Simulation summary

1. SrCaMgPAs in Cmc21, at 1.5 GPa: HSE06 hybrid DFT (remark: without LO-TO splitting) highest Γ-point phonon frequency 350 cm^-1
2. Be2CdZnO4 in P3m1: r2SCAN meta-GGA calculated minimum direct band gap 0.836 eV
3. CSi4 in R-3m: DFT (PBEsol) D(E) averaged from about 0.2 eV below to about 0.2 eV above EF 0.180 states/eV per atom
4. Na2GeBr3Cl in Amm2: revTPSS formation enthalpy -1.3 eV/atom
5. Sc2SeS2 in Fdd2: PET-MAD-S 1.6 (machine-learned potential) G_VRH 39.53 GPa, Young's modulus (Voigt–Reuss–Hill average) 95.51 GPa, Γ-point frequency of the computational cell's topmost phonon branch 347.8 cm^-1, mixing energy relative to Sc2S3 and Sc2Se3 in the Fddd structure 7.785 meV atom⁻¹, Hill-averaged Poisson ratio 0.208, isotropic aggregate VP 5.555 km s⁻¹
6. Cd2ZnSeTe2 in Cmc21: HISS me* 0.12 m_e
7. YSc2Au3 in P4/mmm: DFT (PBEsol) mean atomic volume 20 Å³ per atom
8. BaCa2I5Br in Cm: DFT (PBEsol) mean atomic volume 42 Å³ per atom
9. Li2TlAsS4 in I-42m: PET-MAD-S 1.6 (machine-learned potential) G_VRH 13.89 GPa, Young's modulus (Voigt–Reuss–Hill average) 36.25 GPa, single-crystal elastic constant C11 56.18 GPa, single-crystal elastic constant C12 29.82 GPa, single-crystal elastic constant C13 20.12 GPa, single-crystal elastic constant C33 36.84 GPa
10. Ta2PtAl3 in P3m1: HSE06 hybrid DFT calculated energy gap 0.0 eV
11. NiAs-type scandium monotelluride, uniaxial [11-20] strain of +3%: DFT (PBEsol) mean atomic volume 25 Å³ per atom
12. Y3ScO6 in R-3, -2% uniaxial strain along [11-20]: OFR2 calculated energy gap 4.6 eV
13. Cs5AgO2Te in P4/mmm: MACE-MPA-0 (machine-learned potential) mean atomic volume 40 Å³ per atom
14. TaPd2Ni in P4/mmm, -1.2% (001) biaxial strain: HSE06 hybrid DFT D(E) averaged from about 0.2 eV below to about 0.2 eV above EF 0.549 states/eV per atom, degree of spin polarisation around EF 80.90 %, largest atomic spin magnetic moment 0.449 Bohr magnetons, E(ε) − E(0) 4.427 meV atom⁻¹, average in-plane stress (σxx + σyy)/2 (tensile > 0) -4.173 GPa
15. Ta2WSnS8 in P3m1: vdW-DF3-opt2 mean atomic volume 20 Å³ per atom
16. zinc monoxide in P63mc, -1% (11-20) biaxial strain: HSE06 hybrid DFT mean atomic volume 12 Å³ per atom